Simulation summary

HSE06 run on B-Ta2O5 in C2/c, interstitial W finished: nearest-neighbour W–O distance, charge state +6 = 1.81 Å, nearest-neighbour W–O distance, charge state +5 = 1.82 Å, nearest-neighbour W–O distance, charge state +4 = 1.83 Å, nearest-neighbour W–O distance, charge state +2 = 1.98 Å, nearest-neighbour W–O distance, charge state +1 = 2.04 Å, nearest-neighbour W–O distance, charge state 0 = 2.07 Å
HSE06 run on monoclinic zirconia in P21/c, #14, W(Zr) finished: nearest-neighbour W–O distance, charge state +2 = 1.85 Å, off-center displacement of W (charge state +2) = 0.03 Å, nearest-neighbour W–O distance, charge state +1 = 1.91 Å, off-center displacement of W (charge state +1) = 0.04 Å, nearest-neighbour W–O distance, charge state 0 = 2.02 Å, off-center displacement of W (charge state 0) = 0.05 Å
DD-RSH-CAM run on beta-gallium oxide in C2/m, #12, W(i) (remark: this charge state isn't settled) finished: nearest-neighbour W–O distance, charge state +6 = 1.76 Å, nearest-neighbour W–O distance, charge state +5 = 1.93 Å, nearest-neighbour W–O distance, charge state +4 = 1.99 Å, nearest-neighbour W–O distance, charge state +3 = 1.98 Å, nearest-neighbour W–O distance, charge state +2 = 1.98 Å
r²SCAN run on rhombohedral yttrium oxyfluoride in R-3m, #166, W(Y) finished: nearest-neighbour W–O distance, charge state +3 = 1.81 Å, off-center displacement of W (charge state +3) = 0.27 Å, nearest-neighbour W–O distance, charge state +2 = 1.83 Å, off-center displacement of W (charge state +2) = 0.23 Å, nearest-neighbour W–O distance, charge state -1 = 1.93 Å, off-center displacement of W (charge state -1) = 0.98 Å